Simulation summary

At the hybrid DFT (HSE06) level, Al7Se10 (R32) shows a calculated E_g of 3.0 eV.

According to DFT (r2SCAN), PbCO3 (P213) has a density of 6.25 g/cm3, an E_compound − E_competing phases of 54 meV/atom and a cohesive energy per atom of 5.23 eV per atom. Measurements on PbCO3 (Pnma) find a cohesive energy of 2358.3 kJ/mol (standard enthalpy of atomisation at 298 K). Measurements on PbCO3 (cerussite, Pnma) find a density of 6.5 g/cm³.

At the DFT (r2SCAN) level, ZnBe2N2 (P2/m) shows a calculated minimum direct band gap of 2.12 eV.

At the DFT (PBE) level, YSF (P63/mmc) shows a magnetic moment of 0.0 μB per atom.

According to r2SCAN+U, monoclinic RbKCoO3 (#11) has a formation energy from the elements of -1.4 eV per atom.

According to r2SCAN+U, tavorite LVPF has a volume expansion on Li insertion, relative to the empty host of 7.6 %, an average voltage for full Li extraction of 3.82 V, a binding energy averaged over all Li atoms in the crystal of 3.82 eV per atom, an energy of the fully Li-extracted structure relative to competing phases of -3 meV/atom and an E_hull after complete Li extraction of -3 meV/atom.

At the DFT (r2SCAN) level, CePt3B (P4mm) shows a maximum local magnetic moment of 0.86 Bohr magnetons, a saturation magnetization of 0.13 T, a magnitude of the spin polarization at the Fermi level of 65 % and a ferromagnetic stabilization energy relative to the lowest competing magnetic order of 1 meV per magnetic atom.

At the hybrid DFT (HSE06) level, orthorhombic KLiO (#64) shows a calculated E_g of 4.1 eV.